Simulation summary

ScTaCo2Bi2 (Pmn21), titanium on the scandium site, 1-in-4 replacement | r²SCAN | a: 4.292 Å | length of lattice vector b: 8.608 Å | lattice parameter c: 6.088 Å | average nearest-neighbor distance at the 10-coordinate dopant site: 2.871 Å | change in cell volume per atom: -1.019 %
CuCd2GaTe3S (Cm) | r²SCAN | E_f: -0.49 eV/atom